DFT results

compound, space group, system, method, remark, result
ionizing electron–Si(CF₃) collision yielding CF₃⁺ + Si + 2e in the gas phase, -, -, B2GP-PLYP-D3(BJ)//ωB97X-D3(BJ), not checked against measurements, 0 K thermochemical threshold energy 11.82 eV
pristine (010) facet of Pnma NiSi (smallest lattice constant b), -, surface Ni atom (bonded to 6 Si; 2.0 Å below the surface's top heavy atom; one of 4 alike), RPBE ΔSCF on r²SCAN+rVV10 geometries, "its lab check passed, but had no case like this; the thin slab distorts; the surface is metastable, as it has a lower form", Ni 2p3/2 core-level shift with respect to the substrate line -0.17 eV
cubic gallium arsenide, -, "Ir at an interstitial site, net spin 1 μB at charge +2 and 2 μB at charge +1", DD-r²SCAN, "the spin is unsure; from an extrapolated curve; such barriers missed their lab check, and real ones can be far lower", "E_b,p (classical, CC diagram, q = +1 before capture) 0.02 eV"
intermediate in the aqueous cleavage of the Si-N bond of Si(OH)3-NH2 (a cluster model of silicon nitride) by H2F3⁻, -, "3 further explicit waters, etchant at 1 mol/L, associative path; at this point: adduct", ωB97M-V/SMD//B3LYP-D4, -, Wiberg bond index of the Si–N bond to the leaving group 0.42; intrinsic atomic orbital (IAO) charge on the Si center 1.90 e; IAO charge q(N) of the leaving atom -0.77 e; Si–F Wiberg index for the newly created bond 0.50
amorphous SiO₂ surface at a coverage of 4.1 OH per nm², -, "C atom (in a molecule with no bond to the surface; bonded to 3 H and Si; one of 2 alike) of intact adsorbed SiMe2(NMe2)2, coverage 0.69 per nm²", r²SCAN+rVV10, "one small patch, and a learned potential made the glass; the surface is metastable, as it has a lower form", bond distance R(C–H) 1.09 Å; bond distance R(C–Si) 1.86 Å; vertical distance above the highest heavy atom of the adsorbate-free surface 2.4 Å
W–N₂ bond cleavage in gas-phase W(N₂), -, -, PBE0-D3(BJ)//ωB97X-D3(BJ), "not checked against measurements; includes a large, rough spin-orbit shift; a ground state's spin is unsure", 0 K bond dissociation energy 0.53 eV
"amorphous mixed oxide of indium, gallium and zinc in the atomic proportions 1:3:6", -, "Zn atom (bonded to 4 O; 3.75 Å from the defect) at an O vacancy (charge +2; the missing O was bonded to 1 In, 2 Ga and 1 Zn; nearest metals Zn at 2.3 Å, In at 2.6 Å, Ga at 2.8 Å, Ga at 2.9 Å and Ga at 3.1 Å)", LAK on r²SCAN geometries, such values missed their lab check; a learned potential made the glass, ⁶⁷Zn quadrupole coupling constant (C_Q) 43.1 MHz
"amorphous mixed oxide of indium, gallium and zinc in the atomic proportions 2:1:3", -, "O atom (bonded to 2 In, 1 Ga and 1 Zn; 3.81 Å from the defect) at an O vacancy holding one H (charge +1; as H on metal; the missing O was bonded to 1 In, 1 Ga and 2 Zn; nearest metals Ga at 1.8 Å, Zn at 2.0 Å, Zn at 2.4 Å, In at 2.6 Å and Zn at 3.5 Å)", LAK on r²SCAN geometries, such values missed their lab check; a learned potential made the glass, ¹⁷O QCC (C_Q) -1.40 MHz
bare Ag(111), -, "ordered monolayer of the thiol C12H10S (R-SH → RS* + ½ H2, R = biphenyl-4-yl)", optB88-vdW on rev-vdW-DF2 geometries, "not checked against measurements; without the metal adatoms that real thiolates bind; a small difference, which magnifies errors", ΔE_rxn per additional molecule for a coverage change from 3.47 to 3.97 nm⁻² (exothermic if negative) -1.4 eV; ΔE_rxn per additional molecule for a coverage change from 3.97 to 4.63 nm⁻² (exothermic if negative) -1.4 eV
amorphous Ga₂O₃, -, "Ga atom (bonded to 4 O; to 5 O without the defect; 3.85 Å from the defect) at interstitial H (charge -1; as H on metal; nearest metals Ga at 1.6 Å, Ga at 1.7 Å, Ga at 2.5 Å, Ga at 2.6 Å and Ga at 3.2 Å)", HSE06 on r²SCAN geometries, such values missed their lab check; a learned potential made the glass; usually not the lowest form at this charge, ⁷¹Ga NMR quadrupolar coupling parameter C_Q 15.8 MHz
BaAu₂Sb₂, P2₁/m, "r2SCAN structure, axes b < a < c", r²SCAN with spin–orbit coupling + Boltzmann transport with a constant mean free path, "the same calculation in r2SCAN missed its lab check; without dispersion, so weakly bound layers or chains may lie too far apart; so anisotropic that a polycrystal's value can lie far from the mean", directional mean of the ordinary Hall coefficient for ω_cτ ≪ 1 at 295 K (R_H < 0 for electrons) 0.823 ×10⁻¹⁰ m³/C
ordered Ga₀.₁₂₅Al₀.₈₇₅N, Cm, "B-for-N substitution, an ordered alloy, on the 4b site with 3 Al + 1 Ga neighbours at a mean 1.90 Å", HSE06, -, "PL FWHM (300 K, hole capture, initial charge -1) 0.57 eV"
"threefold-coordinated Ga with a dangling bond, bonded to two As and one O, near the interface of Al₂O₃ on the cation-terminated In₀.₅Ga₀.₅As(001) surface", -, "0.5 Å into the In0.5Ga0.5As from interface 2, the lower cation-terminated (001) face of In0.5Ga0.5As against Al2O3, total charge 0, reaction: Ga-H + H′2 → Ga-H′ + HH′", r²SCAN, one path at one site in one model; the reactants have a lower arrangement; not checked against measurements, IS energy vs. isolated neutral passivated site + H₂(g) 0.67 eV
loss of iodine from SiI₃OCH(CH₂N(CH₃)₂)(CH₃)* to form SiI₂OCH(CH₂N(CH₃)₂)(CH₃)* and I* on the Si-terminated (111) facet of NiSi₂, -, -, RPBE//rev-vdW-DF2, "the reactant is unbound in this method, so this means little", E_a from the adsorbed reactant 0.28 eV
Al substituting for Sc at the coincidence interface of Al3Sc(111) with N-terminated WC-type TaN(0001), -, "one antisite atom per 0.87 nm², matched at 1:4 surface cells, rotated by 0°, TaN strained by -1.6% and -1.6%", GGA-PBEsol, "the same calculation in r2SCAN missed its lab check; an idealized interface, with no sites tried inside the TaN; the conductor would break within itself first; the fracture surfaces are metastable", Rice–Wang ΔW per antisite atom segregated to the TaN fracture surface (negative if embrittling) -1.30 eV
clean TiN(100) surface, -, "C atom (bonded to H, 2 C and Zr; one of 5 alike) of intact adsorbed ZrCp(NMe2)3, coverage 0.86 per nm²", r²SCAN on r²SCAN+rVV10 geometries, -, Bader atomic charge q(C) in the electronic ground state -0.17 e; max–min spread in initial-state C 1s chemical shifts among like atoms 0.05 eV
"three-coordinated Si defect (2 × Si, 1 × O neighbors) near the interface of Si(001) with a SiO₂/HfO₂ stack, SiO₂ next to the Si", -, "0.5 Å into the Si from interface 4, the lower (001) face of Si against SiO2, total charge 0, reaction: Si-F → bare Si + F in a nearby bond", RPBE + transition-state theory with a kT/h prefactor, one path at one site in one model; the bonds that change differ from those named; not checked against measurements, log10 of the forward rate per second (at 125 °C) -19.2; log10 of the forward rate per second (at 400 °C) -5.9; log10 of the reverse rate per second (at 125 °C) 6.8; log10 of the reverse rate per second (at 400 °C) 9.6
organosilicate glass (SiCOH) with two methyl groups to three Si (modelled as Si27C18O45H54), -, "reaction Si-CH3 + H2O → Si-OH + CH4 of one molecule with one Si-CH3 bond, at one 1.83 Å bond picked as typical, with the attacked Si bonded to 3 O and 1 C, and the leaving C to 3 H and 1 Si at angles of 108°, 111° and 113° to the bond", rev-vdW-DF2 on r²SCAN+rVV10 geometries, "barely checked against measurements; the glass is a bond-switching model; probably about 0.2 eV too low, to judge by coupled cluster on molecules", E(TS) − E(free molecule) − E(empty glass) 1.80 eV; activation barrier ΔE‡ referenced to the molecule's most stable precursor state at the bond 2.18 eV
a-Al₂O₃ with a surface OH coverage of 7.2 per nm², -, "reaction [C5H7O2]* + MoOCl4 → Cl* + [C5H7O2]MoOCl3* at a full inhibitor layer of acetylacetone (enol) (bound by Hacac + OH* → C5H7O2* + H2O; 3.6 per nm²), 1.11 nm² cell, gas at 10 Pa", transition-state theory on r²SCAN+rVV10, "not checked against measurements; a higher saddle may lie on the way; an unconfirmed saddle; one patch of a glass that a learned potential made; the adsorbed precursor is ionized, so this holds only at about one per cell; the slab has a lower form; with estimated vibrations", "lg(A/s⁻¹) for the forward reaction of the adsorbed reactant, T = 400 °C 12.3; base-10 logarithm of the unimolecular rate constant from the adsorbed state in s⁻¹ at 400 °C -10.8"
breaking of the Ge-O bond of Ge(OH)₃-OH with HCl as the aqueous etchant, -, "3 further explicit waters, etchant at 1 mol/L, its parts already together, associative path", ωB97M-V/SMD//B3LYP-D4, this method missed its lab check, "free energy of the pre-reaction complex with respect to the isolated reactants at 25 °C 11.1 kJ mol⁻¹; ΔG_TS1 relative to the sum of the isolated reactants (Ge–Cl bond making, T = 25 °C) 25.0 kJ mol⁻¹; ΔG(INT1, adduct) at 25 °C relative to separated reactants 19.1 kJ mol⁻¹; G_rel of intermediate 2 (adduct, 25 °C, reference: reactants at infinite separation) 3.6 kJ mol⁻¹; Gibbs free energy of TS3 (Ge-O bond cleavage) relative to the separated reactants at 25 °C 18.4 kJ mol⁻¹; Gibbs free energy of the product complex relative to the separated reactants at 25 °C 4.0 kJ mol⁻¹"
"tantalum cluster containing 5 atoms, supported on aluminum(111)", -, unreacted with the surface, r²SCAN+rVV10, "this method missed its lab check; a larger cell may hold a lower, longer shape; rests on an intact structure that is metastable against reacting with the surface", energy of the heaped or upright form less the flat-lying form 0.05 eV
the aqueous cleavage of the Si-O bond of Si(OH)3-OSi(OH)3 (a cluster model of SiO2) by HF, -, "3 further explicit waters, etchant at 1 mol/L, an alternative to the lowest path found, associative path", r²SCAN-D4/SMD//B3LYP-D4, this method missed its lab check, "free energy of activation ΔG_act (25 °C, max. rise from reactants or any prior minimum) 53.9 kJ mol⁻¹"
cyclo[C(C(CH)(CH₂))CCHC(CH₂)CHCH]_ad + O_ad → cyclo[C(C(C)(CH₂))CCHC(CH₂)CHCH]_ad + OH_ad on the (101̄5) surface of Ru, -, -, harmonic transition-state theory on rev-vdW-DF2, this method missed its lab check on barriers, "log10 k_fwd (s⁻¹ per site, unit coverages) at 200 °C -2.3; log10 k_fwd (s⁻¹ per site, unit coverages) at 300 °C 0.4; log10 k_fwd (s⁻¹ per site, unit coverages) at 400 °C 2.3; log10 of the backward rate constant in site⁻¹ s⁻¹ at 300 °C and unit coverages 1.4"
fcc Cu(111)/TiN(111)/fcc Cu(111) junction with 15 atomic layers of N-terminated rock-salt TiN, -, "listed from the bottom up, matched at 13:9:13 surface cells, strained by up to 1%, each crystal's close-packed rows turned from the last one's by 14° then 14°, the two leads aligned", r²SCAN, an idealized interface, "lower Cu/TiN interfacial interlayer spacing 1.76 Å; shortest interfacial Cu-N distance, bottom Cu to TiN 1.91 Å; shortest interfacial Cu-Ti distance, bottom Cu to TiN 2.79 Å"